Simulation summary

With DFT-HSE06, we obtain for LaPd₃Ge (Imma) a DOS within ~0.2 eV of EF of 0.401 states/eV per atom.

Calculations on V₅Mn₃ (P4/mmm) with DFT-r2SCAN yield a DOS within ~0.2 eV of EF of 0.385 states/eV per atom.

With PET-OMAD-S (machine-learned potential), we obtain for MgCd2Sn2Se5 (R-3m) (R-3m order with 20% unlike pairs) a formation enthalpy of -0.60 eV atom⁻¹.

Calculations on Sr₂OsBiO₆ (R3̄) with LAK (remark: doubtful: the run may have ended in a false, metastable or unconverged electronic or spin state) yield a DOS within ~0.2 eV of EF of 0.841 states/eV per atom and a highest spin magnetic moment among all atomic sites of 0.000 μ_B.

Calculations on Ta₅Pt (C2/m) with PET-OMAD-S (machine-learned potential) yield a shear modulus (VRH average) of 65.96 GPa, a Young's modulus (Voigt–Reuss–Hill average) of 178.8 GPa, a Poisson's ratio (Voigt–Reuss–Hill average) of 0.355, a longitudinal wave velocity of the polycrystalline aggregate of 4.072 km/s, an isotropic aggregate VS of 1.929 km/s and an elastic-constant Debye temperature TD of 250.4 K.

With DFT-PBEsol, we obtain for La₄N₂O₃ (C2/m) ((001) biaxial strain, ε = +0.8%) a calculated Eg of 1.57 eV.

With PBEsol0, we obtain for Ba3SSe2 (P-3m1) (+2% biaxial strain in the (11-20) plane) a calculated minimum direct energy gap of 3.641 eV.

With DFT-r2SCAN, we obtain for Cd4HgZnTe6 (P3m1) (+1% uniaxial strain along [0001]) a total energy per atom referenced to zero strain of 0.590 meV atom⁻¹ and a uniaxial stress (tension positive) of 0.602 GPa.